| formula | symmetry | case | theory | result |
|---|---|---|---|---|
| In2AlP3 | I-4m2 | - | r²SCAN+rVV10 | equilibrium crystal shape (ECS) elongation 1; flatness of the minimum-surface-energy crystal shape 1.01; largest {hkl} Wulff area fraction 67 %; surface energy weighted by Wulff facet area fractions 0.93 J/m2; E_form (5 nm NP) -0.280 eV per atom; Wadell sphericity of the Wulff polyhedron 0.91 |
| GeSiTi | #43 | slab: large | DFT-r2SCAN | r²SCAN ΔE_ads(F) -1.427 eV |